First-principles data

With r²SCAN, we obtain for an O atom (bonded to 1 In, 1 Ga and 1 Zn at 1.82 to 2.09 Å) (the lower in coupling of 2 such) in amorphous InGaZnO4 of low density (5.24 g/cm³) (defect-free, quenched sample 5) (remark: such values missed their lab check; a learned potential made the glass) a ¹⁷O quadrupole coupling C_Q (eQV_zz/h) of 4.47 MHz and an asymmetry parameter η of the electric field gradient tensor of 0.45.